Calculated properties

## AlCuI4, freestanding sheet
HSE03 results
ionization potential: 5.59 eV

## trigonal Mo2S2SeTe (space group P3m1, No. 156), +1% uniaxial deformation along [0001]
PET-MAD-S 1.6+D3(BJ) (machine-learned potential) results
remark: without LO-TO splitting
highest zone-center phonon frequency: 427 cm⁻¹

## MnFePt6 (space group P4/mmm)
optB86b-vdW results
density of states within about 0.2 eV of the Fermi level: 0.872 states/eV per atom
spin polarisation near the Fermi level: -2.12 %
largest spin moment on one atom: 3.716 μB

## orthorhombic B6Fe4Ru4Sm3 (space group Fmmm, No. 69)
PBE results
lattice constant a: 5.272 Å
lattice constant b: 9.745 Å
lattice constant c: 17.23 Å

## tetragonal CdGe3S2Te2 (space group P4/mmm, No. 123)
PET-MAD-S 1.6 (machine-learned potential) results
lowest optical phonon at the zone centre (negative if imaginary): -180.1 cm⁻¹

## 6H-CSi, -1% equibiaxial strain in (0001)
PBEsol results
lattice constant a: 3.050 Å
lattice constant c: 15.15 Å
density: 3.274 g/cm³
mean distance to the nearest neighbour: 1.872 Å
shortest distance from C to its first shell of neighbours: 1.871 Å
longest distance from C to its first shell of neighbours: 1.892 Å
lab value: unstrained CSi (6H, P63mc): density 3.21 g/cm³ (calculated from cell, X-ray); unstrained CSi (hexagonal (listed as wurtzite), P63mc): a = 3.081, c = 15.117 Å

## orthorhombic Ca3CoO9Re2 (space group Cmcm, No. 63)
PBE+U results
volume: 12.4 Å³ per atom

## cubic LiMn2Te4 (space group Fd-3m, No. 227)
LDA results
density of states within about 0.4 eV of the Fermi level: 0.641 states/eV per atom
spin polarisation near the Fermi level: 7.68 %
largest spin moment on one atom: 3.299 μB